formula	space group	theory	ħω_p [eV]	RMS Fermi velocity [×10⁵ m/s]	product of resistivity and mean free path [×10⁻¹⁶ Ω m²]	ħω_p,min [eV]	maximum Drude plasma frequency [eV]	ρ0λ along the best axis [×10⁻¹⁶ Ω m²]
SrPdZn2	R-3m	r2SCAN meta-GGA	5.56	7.61	13.2	3.08	6.45	10.2